Q: What does r²SCAN+rVV10 give for tetragonal Ba<sub>2</sub>OTe (001) grown on SiC (100) [F-43m]?
A: The shortest interatomic distance across the interface is 2.55 Å and the interfacial dipole energy is -2.48 eV.

Q: What does r²SCAN+rVV10 give for orthorhombic Nb<sub>5</sub>B<sub>6</sub> (010) grown on sillenite Bi<sub>12</sub>GeO<sub>20</sub> (100) (remark: this method failed a lab check: work of separation)?
A: The work of separation W<sub>sep</sub> is 3.55 J/m².

Q: What does r²SCAN+rVV10 give for I4/mmm RbAgO(101) on P63/mmc MoSe2(0001), fit 2?
A: The work of separation W<sub>sep</sub> is 0.215 J/m², the shortest interatomic distance across the interface is 3.26 Å and the interfacial dipole energy is -1.54 eV.

Task: estimate the hybrid DFT (HSE06) result for cubic gallium(III) nitride (remark: or more).
Answer: minimum vertical separation between the two lowest conduction bands near the CBM (HSE06) 3 eV and min[E<sub>CB2</sub>(k) − E<sub>CB1</sub>(k)] for k near the CBM (HSE06, up to 5 eV) 5.00 eV

Q: What does r²SCAN+rVV10 give for KCl (110) covered by Ti (0001)?
A: The interfacial spacing d is 1.98 Å.

Task: estimate the DFT (r2SCAN) result for MnNi<sub>5</sub> (space group Cmmm).
Answer: largest site-resolved magnetic moment 3.53 Bohr magnetons, J<sub>s</sub> 1.24 T, unsigned degree of spin polarisation at E<sub>F</sub> 50 % and energetic preference for ferromagnetism over the lowest-lying alternative ordering 54 meV per magnetic atom

Q: What does r²SCAN+rVV10 give for cubic Ba<sub>2</sub>MgWO<sub>6</sub> (110) grown on orthorhombic MgB<sub>7</sub> (010)?
A: The work of separation W<sub>sep</sub> is 1.94 J/m², the shortest interatomic distance across the interface is 1.47 Å and the interfacial dipole energy is -0.587 eV.

Q: What does r²SCAN+rVV10 with HSE06 band edges give for an orthorhombic Na<sub>2</sub>PtO<sub>2</sub> (001)/trigonal Si<sub>3</sub>N<sub>4</sub> (10-10) heterostructure?
A: The valence band offset (Na<sub>2</sub>PtO<sub>2</sub> relative to Si<sub>3</sub>N<sub>4</sub>) is -0.632 eV and the conduction band offset (Na<sub>2</sub>PtO<sub>2</sub> relative to Si<sub>3</sub>N<sub>4</sub>) is -3.59 eV.

Q: What does r²SCAN+rVV10 give for P213 RuSi(110) on Fm-3m Ar(110)?
A: The work of separation W<sub>sep</sub> is 0.106 J/m², the shortest interatomic distance across the interface is 3.72 Å and the interfacial dipole energy is 0.171 eV.

Task: estimate the r²SCAN+rVV10 result for tetragonal Cu<sub>2</sub>ZnSnSe<sub>4</sub> (100) grown on cubic ZnSe (100).
Answer: work of separation W<sub>sep</sub> 1.74 J/m², shortest interatomic distance across the interface 2.36 Å and interfacial dipole energy -1.26 eV

Task: estimate the DFT (r2SCAN) result for YAl2Si2 (space group P-3m1).
Answer: magnetization M 0.00 μB/atom

Q: What does DFT (r2SCAN) give for the Zn/CdTe (110) contact?
A: The specific interface energy γ<sub>i</sub> is 0.407 J/m².